Simulation summary

Crystal  Space group  Case  Theory  Remark  Substitution energy E_sub [eV]
monoclinic HfCr3  C2/m  Ti_Hf (16-fold site), 1 in every 9 substituted  mBEEF  doubtful: it includes the strain energy of another functional's geometry  -0.06
CsAgO  I4/mmm  Ni substituting for Ag, 1 in 12  LDA  doubtful: it includes the strain energy of another functional's geometry  -0.04
LaBr2  -  Cl_Br in a sheet, 1 in every 24 substituted  WC  doubtful: it includes the strain energy of another functional's geometry  -0.34
tetragonal KBrF4  I4/mcm  Cs_K, 1 in every 4 substituted  r²SCAN+D4  -  0.17
SrPtGa  P63/mmc  Hg substituting for Ga, 1 in 8  SevenNet-l3i5 (machine-learned potential)  -  0.85
trigonal ordered GeS0.5Se0.5  P3m1  Sb_Se, 1 in every 9 substituted  LDA  doubtful: it includes the strain energy of another functional's geometry  0.84
BiSb3Te3  C2/m  Cl substituting for Te (next to 3 Bi and 3 Sb), 1 in 18  r²SCAN+D3(BJ)  doubtful  -0.54
hcp Co  P6_3/mmc  Cr_Co, 1 in every 36 substituted  BEEF-vdW  doubtful: it includes the strain energy of another functional's geometry  0.42
tetragonal Ag4CuIn  P4/mmm  Pd_Ag (13-fold site), 1 in every 16 substituted  HSE06  -  -0.56
tetragonal HfZrNb2Si2  I4mm  Bi_Si (next to 4 Hf, 4 Nb and 1 Zr), 1 in every 10 substituted  vdW-DF-cx  doubtful: it includes the strain energy of another functional's geometry  1.97
triclinic Cu2C3S3  P-1  Pb_S (site 1 of 3), 1 in every 12 substituted  PBEsol  doubtful: this method may have relaxed the cell to another structure than the given one  1.91
orthorhombic Cu2CdSnS2Se2  Fmm2  Ga_Sn, 1 in every 4 substituted  HSE06  -  -0.13
tetragonal LaY2In9  P4/mmm  Zr_Y, 1 in every 4 substituted  r2SCAN  -  0.96
rhombohedral Hf2Nb2TiC5  R3m  Ag_Ti, 1 in every 4 substituted  r2SCAN  -  7.61
hexagonal Ti4AlSiC2  P-6m2  Ta_Ti (site 1 of 2), 1 in every 16 substituted  PBEsol  -  0.25
rhombohedral In2Al2BAs5  R3m  Ge_In (site 2 of 2), 1 in every 8 substituted  PBEsol  doubtful  0.58